First-principles data

When TS1 of Hf-O bond cleavage in the HfO₂ cluster model Hf(OH)F₂-OHf(OH)₃ by H₂O₂ in water, with the O-O bond of H₂O₂ retained (3 further explicit waters, etchant at 1 mol/L, a path on which the metal first binds the new group; at this point: Hf-O forms) is calculated with ωB97M-V/SMD//B3LYP-D4, the Hf(central)–O(leaving) Wiberg index is 0.54, the partial charge on the central Hf from IAO population analysis is 1.90 e, the IAO partial charge of the leaving oxygen atom is -0.81 e and the Hf-O Wiberg bond order (forming bond) is 0.09.
When the second transition state in the aqueous cleavage of the Hf-O bond of Hf(OH)3-OZr(OH)3 (a cluster model of doped or mixed HfO2) by F⁻ (3 further explicit waters, etchant at 1 mol/L, a path on which the metal first binds the new group; at this point: Hf-O breaks) is calculated with ωB97M-V/SMD//B3LYP-D4, the Hf(central)–O(leaving) Wiberg index is 0.07, the partial charge on the central Hf from IAO population analysis is 1.80 e and the IAO partial charge of the leaving oxygen atom is -0.90 e.